{"formula": "Ru3Ba2O10", "sg": "C2/m", "xc": "r2SCAN", "density of states at the Fermi level [per eV per atom]": 0.32}
{"formula": "FeP2O6", "sg": "C2/c", "xc": "r2SCAN+U", "antiferromagnetic ordering temperature [K]": 11, "mean-field critical temperature [K]": 17, "θ_CW [K]": 5.4, "width of the magnon spectrum [meV]": 3.7, "maximum magnon velocity [km/s]": 0.50, "minimum magnon velocity v_min [km/s]": 0.39}
{"formula": "LaYGa6", "sg": "P4/mmm", "xc": "r2SCAN", "Ga 4s orbital occupancy per atom": 1.2, "band center ε_4s − E_F of occupied Ga states [eV]": -5.76, "Ga 4p orbital occupancy per atom": 1.8, "band center ε_4p − E_F of occupied Ga states [eV]": -2.91}
{"formula": "Au2CuPt", "sg": "P4mm", "xc": "r2SCAN", "heat of formation [eV atom⁻¹]": -0.1}
{"formula": "C8H20I4N2Pb", "sg": "P2_1/c", "xc": "r2SCAN with spin–orbit coupling", "spin-orbit-induced spin splitting in the valence band [meV]": 0.00, "valence-band spin-splitting constant [eV Å]": 0.00, "conduction-electron spin splitting [meV]": 0.00, "CB spin-splitting coefficient α [eV Å]": 0.00}
{"formula": "Rh5Sc2Te", "sg": "Pbam", "xc": "r2SCAN", "small-sphere absorption in water over the 400–700 nm range [μm²/μm³]": 11, "small-sphere absorption in water over the 700–1350 nm range [μm²/μm³]": 3.3}
{"formula": "C6H8FeKN3O10", "sg": "P2/c", "xc": "r2SCAN+U+rVV10", "mean-field critical temperature [K]": 8.0, "θ_CW [K]": -9.5, "width of the magnon spectrum [meV]": 1.1}
{"formula": "Au3Ag8Pd", "sg": "P2/m", "xc": "r2SCAN", "cell volume per atom [Å³ per atom]": 17}
{"formula": "MgBi2Se4", "sg": "R-3m", "xc": "HSE06", "computed energy band gap [eV]": 1.2}
{"formula": "Sn6Ni6Mg", "sg": "P6/mmm", "xc": "r2SCAN", "ε″ (interband, 0.5 eV)": 86, "ε″ (interband, 0.75 eV)": 44, "ε″ (interband, 1 eV)": 31, "ε″ (interband, 1.25 eV)": 33, "ε″ (interband, 1.5 eV)": 24, "ε″ (interband, 2 eV)": 19}
{"formula": "Li8SiO6", "sg": "P6_3cm", "xc": "r2SCAN shifted to the HSE06 gap", "ordinary index n_o at 589 nm (E ⊥ c)": 1.60, "refractive index n in the crystallographic c direction at λ = 589 nm": 1.61}
{"formula": "PdCuAc2O6", "sg": "P2_1/c", "xc": "r2SCAN+U", "computed direct gap E_g^dir [eV]": 1.03, "computed E_g (with SOC) [eV]": 0.86}
{"formula": "Pt2RhNi", "sg": "P4/mmm", "xc": "r2SCAN", "ε″ (interband, 3 eV)": 12, "ε″ (interband, 5 eV)": 4.8}
{"formula": "Np2SrK2O7", "sg": "I4/mmm", "xc": "r2SCAN+U", "heat of formation [eV atom⁻¹]": -2.9}
{"formula": "Rb3BS3", "sg": "P2_1/c", "xc": "r2SCAN+rVV10", "bulk modulus [GPa]": 18}
{"formula": "C3H4BN2Cl3", "sg": "P-1", "xc": "r2SCAN+rVV10", "hole effective mass at 10° from the normal to the ab plane [mₑ]": 1.9, "hole mass m_h at 11 degrees from [1−10] [mₑ]": 7.2, "hole mass m_h at 5 degrees from [110] [mₑ]": 13}